{"compound": "adsorbed layer of C atoms on Ir(111)", "system": "slab cell with a surface area of 1.03 nm²", "method": "rev-vdW-DF2", "mean formation energy per adsorbate at 11.6 per nm², against CH4(g) and H2(g) [eV]": 2.55, "mean formation energy per adsorbate at 12.6 per nm², against CH4(g) and H2(g) [eV]": 2.70}
{"compound": "glassy HfSiO4", "system": "reaction Hf-O + H2O → Hf-OH + H-O of one molecule with one Hf-O bond, minimum from a search over such bonds", "method": "r2SCAN+rVV10", "remark": "barely checked against measurements; a learned potential made the glass; probably about 0.2 eV too low, to judge by coupled cluster on molecules; the search is unsure in glasses with a metal; the molecule may have easier ways to react; the attacked bond doesn't fully break", "transition-state energy relative to the gas-phase molecule and pristine glass [eV]": -0.79}
{"compound": "aqueous-phase [Ta(H2PO4)2(OH)3(H2O)]", "system": "octahedral, singlet, ligand bound by 2 phosphoryl O, protonated at phosphoryl O ×4; ligand, in any protonation state: phosphate", "method": "B3LYP-D4/C-PCM with no outer waters", "O-H bond distance (most positive H) [angstrom]": 0.974, "zero-point energy [kJ/mol]": 368.9, "coordination number of Ta": 6}
{"compound": "clean Cu(111)", "system": "HfCl4 adsorbed on a full inhibitor layer of 1-hexyne (bound by BuCCH → C6H9* + ½ H2; 6.1 per nm²), A = 1.48 nm², P = 10 Pa", "method": "transition-state theory on rev-vdW-DF2//r2SCAN+rVV10", "remark": "not checked against measurements; with estimated vibrations", "common logarithm of the fraction of sites occupied by the intact molecule at equilibrium at 250 °C, disregarding reactions": -10.7}
{"compound": "amorphous multicomponent oxide with In, Ga and Zn cations in a mole ratio of 5:1:6", "system": "Zn atom (bonded to 4 O at 1.93 to 1.99 Å), sample 3, generated by quenching, no defect introduced", "method": "HSE06 on r2SCAN geometries", "remark": "such values missed their lab check; a learned potential made the glass", "⁶⁷Zn quadrupolar coupling constant C_Q [MHz]": 22.1}
{"compound": "indium zinc oxide (amorphous, 1 In per 2 Zn)", "system": "H atom (neighbours Zn at 1.64 Å (which has 3 O), In at 2.10 Å (4 O); nearest O at 2.50 and 2.54 Å) with the most spin in its sphere at an O vacancy holding two H (charge +1; as two H on metals; the missing O was bonded to 1 In and 3 Zn; nearest metals Zn at 1.7 Å, In at 1.9 Å, Zn at 2.2 Å, Zn at 2.7 Å and In at 3.2 Å)", "method": "HSE06 on r2SCAN geometries", "remark": "a learned potential made the glass; this form is never the stable one in HSE06", "N_s↑ − N_s↓ in the atom's PAW sphere [electrons]": 0.162}
{"compound": "gaseous RuF2(CO)2", "system": "name: dicarbonyldifluororuthenium", "method": "ωB97M-V//ωB97X-D3(BJ)", "remark": "a ground state's spin is unsure", "singlet–triplet electronic energy gap (E_T − E_S) [eV]": 0.13}
{"compound": "Na adatom on free-standing 1H-WS2 monolayer with a W monovacancy", "method": "r2SCAN+rVV10", "remark": "this method missed its lab check", "maximum binding energy over all sites, relative to the free atom (positive = bound) [eV]": 3.06, "transition-state energy relative to the isolated atom, for passage through the sheet [eV]": -1.89, "adsorption energy at the most stable site relative to bulk Na, negative if more stable than the bulk [eV]": -1.92, "transition-state energy for passing through the sheet, relative to bulk Na [eV]": -0.75, "most favourable site energy, adatom on the perfect sheet taken as zero [eV]": -2.01, "energy at the top of the pass-through path measured from the adatom state on the pristine monolayer [eV]": -0.84}
{"compound": "low-density a-InGaZnO4 model with ρ = 5.24 g·cm⁻³", "system": "Zn atom (neighbours O at 1.93, 1.95 and 2.03 Å; H at 1.85 Å; nearest metal In at 2.96 Å; 1.85 Å from the defect) at an O vacancy holding one H (charge +1; as H on metal; the missing O was bonded to 1 In and 2 Zn; nearest metals In at 1.9 Å, Zn at 2.2 Å, Zn at 2.3 Å, Zn at 3.3 Å and In at 4.1 Å)", "method": "HSE06 ΔSCF on r2SCAN geometries", "remark": "not checked against measurements; a learned potential made the glass; includes a lasting rearrangement of the glass; without the cell's charged background, about 0.2 eV higher per unit of positive charge", "Zn 2p BE shift vs. mean Zn BE of the defect-free film [eV]": 0.19}
{"compound": "monoclinic (P21/c) ZrO2 with Nb on 12.5% of the cation sites and N on 6.25% of the anion sites", "system": "stress-free, one quasi-random Zr28Nb4O60N4 cell", "method": "r2SCAN+rVV10", "remark": "not checked against measurements", "minimum pseudocubic lattice parameter [angstrom]": 5.112, "b_pc (a_pc ≤ b_pc ≤ c_pc) [angstrom]": 5.201, "pseudocubic long-axis length [angstrom]": 5.295}
{"compound": "amorphous Al2O3 with 7.2 OH/nm²", "system": "reaction O-H* + MoCp2H2 → O-MoH2(C5H5)* + CpH (MoCp2H2 = bis(cyclopentadienyl)dihydridomolybdenum) at a full inhibitor layer of acetic acid (bound by AcOH + OH* → C2H3O2* + H2O; 5.4 per nm²), in-plane cell area 1.11 nm²", "method": "r2SCAN+rVV10", "remark": "one patch of a glass that a learned potential made; the reference layer relaxed to a lower form; the slab has a lower form", "d_TS(H–C), reacting atoms [angstrom]": 1.45, "d_TS(Mo–O), reacting atoms [angstrom]": 2.09, "d_TS(O–H), reacting atoms [angstrom]": 1.24, "shortest reacting Mo–C bond distance in the transition-state structure, of 5 [angstrom]": 3.05, "reacting Mo-C distance at the transition state, longest of 5 [angstrom]": 4.75}
{"compound": "decomposition of surface-bound Al(CH3)3I to surface-bound Al(CH3)3 and iodine adatom on Mo(111)", "method": "rev-vdW-DF2", "Al-I bond length in the transition state (breaking bond) [angstrom]": 3.31, "ν_imag of the transition state (magnitude, slab frozen) [cm^-1]": 44, "net charge on the adsorbate at the saddle point (Bader partitioning) [e]": -0.61, "ZPVE correction to the forward barrier height [eV]": 0.00}
{"compound": "gas-phase ion-pair formation e⁻ + InCl2(OEt) → InCl2⁻ + OEt⁺ (rearranged) + e⁻", "method": "ωB97M-V//ωB97X-D3(BJ)", "remark": "not checked against measurements", "thermodynamic threshold energy at 0 K [eV]": 5.83}
{"compound": "Cl/Si(100)-(2×1) at one Cl per dimer atom", "system": "reaction SiH4 → SiH3* + H* (opening one of the surface's Si-Si bonds), in-plane cell area 1.18 nm²", "method": "optB88-vdW//r2SCAN+rVV10", "remark": "r2SCAN+rVV10 missed its lab check on barriers", "activation barrier from the adsorbed state [eV]": 2.24, "E_TS − E(separated reactants) [eV]": 2.04}
{"compound": "isolated Zn atom on a suspended pristine 1T-TiS2 monolayer", "method": "HSE06+rVV10 on r2SCAN+rVV10 geometries", "remark": "not checked against measurements", "ΔE‡ for passage through the sheet, relative to the landing site [eV]": 2.09}
{"compound": "gaseous AlBr3(py)⁻", "system": "doublet, anion of: tribromo(pyridine)aluminium", "method": "ωB97X-D3(BJ)", "Al(center)–Br(ligand) distance [angstrom]": 2.309, "internuclear separation R(Al–N) [angstrom]": 1.853, "smallest angle subtended at aluminum by two bonded bromine atoms [deg]": 108, "largest Br–Al–Br bond angle [deg]": 110, "angle Br-Al-N [deg]": 109}